RhCo in P-3m1, under uniaxial strain of +1% in the [11-20] direction / DFT (PBE) / mean transverse strain: -0.271 %
NaCsSe in P4/nmm / B3LYP / theoretical smallest direct gap: 2.832 eV
SnSi₅C₆ in P3m1, at 5 gigapascals / DFT (PBEsol) / volume: 11.0 Å³ per atom
VFe₂Co in P4/mmm / DFT (r2SCAN) (remark: doubtful) / density of states within about 0.2 eV of the Fermi level: 0.692 states/eV per atom / mean Fermi velocity: 3.271 10⁵ m/s / spin polarisation near the Fermi level: -21.81 % / largest spin moment on one atom: 2.532 μB
SnSiO4 in Cmmm, -0.8% biaxial strain in the (100) plane / HSE06@PBE / theoretical smallest direct gap: 3.794 eV
Mg₂SSe in P3m1 / PBE0 / theoretical band gap: 4.57 eV
Cd₅S₄Te in R-3m / PET-MAD-S 1.6 (machine-learned potential) / shear modulus (Hill average): 30.18 GPa / Young's modulus (Hill average): 79.69 GPa / elastic constant C11: 110.5 GPa / elastic constant C12: 56.57 GPa / elastic constant C13: 53.31 GPa / elastic constant C33: 118.2 GPa
EuSrO₂ in Pm / DFT (PBE) / density: 6.678 g/cm³ / mean distance to the nearest neighbour: 2.547 Å / lattice constant a: 6.282 Å / lattice constant b: 3.622 Å / lattice constant c: 8.904 Å / β of the conventional cell: 90.01 °
TiMoN₂ in P-6 / DFT (PBEsol) / density of states within about 0.4 eV of the Fermi level: 0.183 states/eV per atom
Cd₂ScAl₃O₈ in R-3m / MACE-MPA-0 (machine-learned potential) / formation energy: -2.65 eV per atom
demicheleite-(Cl) (BiSCl) in Pnma / PBE+D3(BJ) / hole mass (harmonic mean over directions): 0.701 m_e
Ti₄Co₇Al₆ in Im-3m / DFT (PBEsol) (remark: doubtful) / spin polarisation near the Fermi level: -24.92 %
Si₇C₄Ge₃ in R3m, at 3 gigapascals / GFN1-xTB (tight binding) / density of states within about 0.4 eV of the Fermi level: 0.222 states/eV per atom
PtNiSi2 in Pmc21, -1% uniaxial strain along [010] / DFT (PBE) / volume: 13.7 Å³ per atom
B32 LiIn / DFT (PBEsol) / density of states within about 0.2 eV of the Fermi level: 0.225 states/eV per atom / mean Fermi velocity: 5.818 10⁵ m/s
Ta3NbO10 in Pmm2 / DFT-LDA / theoretical band gap: 1.67 eV